gas-phase reaction Hf(MeCp)2(CH3)2 + Si(OH)(NH2)3 → Hf(OSi(NH2)3)(MeCp)(CH3)2 + MeCpH, second reactant: a molecular model of a silanol on nitride; surface modeled: silicon nitride; MeCpH: 1-methylcyclopentadiene / ωB97X-D3(BJ) (remark: the new group bends back onto the metal, which a surface may not allow) / r(Hf–O) for the bond formed in the first product 2.03 Å / Hf–O Mayer bond order in the first product (new bond) 0.85 / charge on Hf in the first product from Hirshfeld population analysis 0.62 e